r2SCAN+rVV10 with HSE06 band edges predicts that the Mg<sub>4</sub>Ta<sub>2</sub>O<sub>9</sub>(0001) [P-3c1]/GeO<sub>2</sub>(101) [P4<sub>2</sub>/mnm] heterointerface has a valence offset (film less substrate) of 2.10 eV and a conduction offset (film less substrate) of 4.23 eV. r2SCAN+rVV10 gives P-4m2 AlGaAs2(100) [zincblende (110)] on R-3 CaSnF6(01-12) a work of separation of 0.74 J/m², a shortest distance across of 1.85 Å and an interface dipole of 0.99 eV. r2SCAN+rVV10 predicts that TiSi<sub>2</sub>(021) [Cmcm] grown on GeSe(100) [Pnma] has a shortest distance across of 2.35 Å and an interface dipole of 0.46 eV. r2SCAN+rVV10 with HSE06 band edges gives the interface between V(110) and LaScO<sub>3</sub>(100) (orthorhombic perovskite type) an electron barrier of 1.27 eV. HSE06 + SOC gives the junction between ZnS<sub>1−x</sub>Te<sub>x</sub> (x = 0.125) and Al<sub>x</sub>Ga<sub>1−x</sub>P (x = 0.1875), (110) orientation, at the in-plane lattice constant of ZnS<sub>0.875</sub>Te<sub>0.125</sub> (remark: this method failed a lab check: barrier for electrons) an electron barrier from the first layer into the second of 0.091 eV. r2SCAN+rVV10 with HSE06 band edges predicts that VNi<sub>3</sub>(001) [I4/mmm] on top of RuSi(100) [P2<sub>1</sub>3] (remark: this method failed a lab check: a barrier's change between two metals on one substrate) has an electron barrier of 0.43 eV and a hole barrier of 0.26 eV. r2SCAN+rVV10 with HSE06 band edges gives Fm-3m LaS(100) on I-42d CdSnP2(100) (remark: this method failed a lab check: a barrier's change between two metals on one substrate) an electron barrier of 0.76 eV and a hole barrier of 0.44 eV. r2SCAN+rVV10 with HSE06 band edges predicts that the CdF<sub>2</sub>(111) [Fm-3m]/YF<sub>3</sub>(101) [Pnma] heterointerface has a valence offset (film less substrate) of 1.20 eV and a conduction offset (film less substrate) of -3.89 eV. r2SCAN+rVV10 gives Pm-3m VRh3(111) on R-3m Ti5Al2C3(0001) a work of separation of 5.51 J/m², a shortest distance across of 2.50 Å and a contact potential of 0.37 eV. r2SCAN+rVV10 gives TaO<sub>2</sub>(100) [P4<sub>2</sub>/mnm] grown on SiO<sub>2</sub>(101) [P4<sub>1</sub>2<sub>1</sub>2] a shortest distance across of 1.67 Å and an interface dipole of -1.21 eV. r2SCAN+rVV10 gives P3121 GeO2(10-10) on I4122 CdAs2(110) a work of separation of 1.31 J/m², a shortest distance across of 1.79 Å and an interface dipole of 1.98 eV. r2SCAN+rVV10 with HSE06 band edges gives the Cu<sub>2</sub>MgSiS<sub>4</sub>(110) [Pmn2<sub>1</sub>]/B<sub>6</sub>P(0001) [R-3m] heterointerface a valence offset (film less substrate) of -0.49 eV and a conduction offset (film less substrate) of -0.59 eV. r²SCAN predicts that Hf5Si3 on Si(001), with segregated In has an interface energy of 0.95 J/m². r2SCAN+rVV10 predicts that WSi<sub>2</sub>(110) [I4/mmm] grown on CaMg<sub>2</sub>N<sub>2</sub>(0001) [P-3m1] has a shortest distance across of 1.83 Å and an interface dipole of 1.50 eV. r2SCAN+rVV10 predicts that MoS<sub>2</sub>(0001) [P6<sub>3</sub>/mmc] grown on GaSe(0001) [P-6m2] has a work of separation of 0.25 J/m², a shortest distance across of 3.54 Å and an interface dipole of 0.10 eV. r2SCAN+rVV10 gives MoSe<sub>2</sub>(0001) [P6<sub>3</sub>/mmc] grown on MoS<sub>2</sub>(0001) [R3m] a work of separation of 0.37 J/m², a shortest distance across of 3.66 Å and an interface dipole of -0.10 eV. r2SCAN+rVV10 predicts that TaMoN(001) [P4/nmm] grown on InSb(100) [F-43m] has a shortest distance across of 2.92 Å and an interface dipole of -1.49 eV. r2SCAN+rVV10 with HSE06 band edges predicts that the Si<sub>3</sub>Ge(210) [P-4m2] [diamond structure (310)]/MnO<sub>2</sub>(100) [P4<sub>2</sub>/mnm] heterointerface has a valence offset (film less substrate) of 1.21 eV and a conduction offset (film less substrate) of 0.26 eV. r²SCAN gives a Ni<sub>3</sub>Sb contact to AlGaAs<sub>2</sub>(110) an interface energy of 0.89 J/m². r2SCAN with HSE06 band edges predicts that a WRh<sub>3</sub> contact to Ge(001) (remark: this method failed its lab check) has an electron barrier of 0.64 eV and a hole barrier of 0.01 eV. r2SCAN+rVV10 predicts that ZrSi(001) [Cmcm] grown on GaN(110) [F-43m] has a shortest distance across of 1.88 Å and an interface dipole of -0.98 eV. r2SCAN+rVV10 predicts that R-3m Bi(0001) on P-3m1 PtS2(0001) has a shortest distance across of 3.12 Å and an interface dipole of -0.68 eV. r2SCAN+rVV10 gives AgInS<sub>2</sub>(101) [I-42d] grown on MgGeAs<sub>2</sub>(101) [I-42d], fit 2 a work of separation of 0.97 J/m², a shortest distance across of 2.40 Å and an interface dipole of 0.97 eV. r2SCAN with HSE06 band edges predicts that Mo8P5 on InAlAs2(001) (remark: this method failed its lab check) has an electron barrier of 0.55 eV and a hole barrier of 0.81 eV.